DFT results

- In3K2 (I4/mmm, #139): r2SCAN formation energy -0.3 eV per atom
- YSc2GaN4 (P1), P1 order with 50% unlike pairs: HSE06 formation energy -1.5 eV per atom
- Cr3Sn (Pm-3n, #223): PBEsol formation energy 0.2 eV per atom
- CsRbMg2Bi2 (P4mm): mBEEF (remark: doubtful: it includes the strain energy of another functional's geometry) formation energy -0.5 eV per atom
- CoLaSi2 (Cmcm, #63): MS-PBEl (remark: doubtful: it includes the strain energy of another functional's geometry) formation energy -0.7 eV per atom
- Ba2GaNbO6 (Fm-3m, #225): r2SCAN formation energy -3.0 eV per atom
- F3Pu (P6_3/mmc, #194): SevenNet-l3i5 (machine-learned potential) formation energy -3.7 eV per atom [experiment: F3Pu (P-3c1): formation enthalpy = -371 kcal/mol, or -4.02 eV/atom (298 K)]
- L10 RhV: HSE06 (remark: doubtful: it includes the strain energy of another functional's geometry) formation energy -0.5 eV per atom
- CsIO2 (C2/c, #15): MACE-MPA-0 (machine-learned potential) formation energy -1.0 eV per atom
- Pd3W (Pm-3m, #221): PET-OMat-S (machine-learned potential) formation energy 0.1 eV per atom
- Al6CuNi3 (P3m1, #156): SOGGA formation energy -0.5 eV per atom
- MnCo3 (P63/mmc): PBEsol formation energy 0.1 eV per atom
- Al15Hf5La3O37 (Cc, #9): HSE06 formation energy -3.2 eV per atom
- CaO4 (C2/c, #15): OFR2 (remark: doubtful: it includes the strain energy of another functional's geometry) formation energy -1.1 eV per atom
- Cd3Hg2ZnTe6 (Cm): MACE-MPA-0 (machine-learned potential) formation energy -0.4 eV per atom
- ordered Cs2Rb0.5K0.5Sb (P-6m2, #187): HSE06 formation energy -0.4 eV per atom